Simulation summary

## thermal AB-cycle ALD of CoSi$_2$ (A = Co$_2$(CO)$_8$, B = Si$_2$H$_6$) on Co/Si-terminated CoSi$_2$(110), doses: 10 Pa for 2 s then 100 Pa for 10 s, with 5 s purges
a mean-field microkinetic model on r2SCAN+rVV10//rev-vdW-DF2 (worse than guessing on published processes) results
remark: this model missed its lab check; growth from the precursor alone may be false; the model has no sink for the precursor's carbon, so any that stays limits growth; unlimited, CVD-like growth from an endless supply of gas, with solid C favoured; the amount may depend on the film's assumed reach
net per-cycle Co growth at 200 °C: 32 atoms/nm²
net per-cycle Si growth at 200 °C: 63 atoms/nm²
net per-cycle Co growth at 300 °C: 42 atoms/nm²
net per-cycle Si growth at 300 °C: 83 atoms/nm²
net per-cycle Co growth at 400 °C: 110 atoms/nm²
net per-cycle Si growth at 400 °C: 220 atoms/nm²

## thermal CoCp2/NH$_3$ ALD of Co on Co(0001), doses: 10 Pa for 2 s then 100 Pa for 10 s, with 5 s purges
a mean-field microkinetic model on optB88-vdW//rev-vdW-DF2 (worse than guessing on published processes) results
remark: this model missed its lab check; the model has no sink for the precursor's carbon, so any that stays limits growth; saturation is unsure, as dense layers rebuild the surface; self-limited growth, with solid C favoured
net per-cycle Co growth at 400 °C: 1.6 atoms/nm²